Simulation summary

Within PBEsol, MgSn2Bi2 in Cmc21 is found to have a lowest optical phonon at the zone centre (negative if imaginary) of 23.43 cm⁻¹.

ScAlO3 in Pm-3m was studied in RPA@r²SCAN, where its formation energy equals -3.2 eV per atom.

Within PBEsol, IrIn6 in P4/mmm (+3% biaxial strain parallel to (110)) is found to have a volume of 24 Å³ per atom.

CoNi2Cu in P4/mmm (same cell size and shape as CoPt2Cu) was studied in SevenNet-0 (machine-learned potential) (remark: without LO-TO splitting), where its highest zone-center phonon frequency equals 162 cm⁻¹.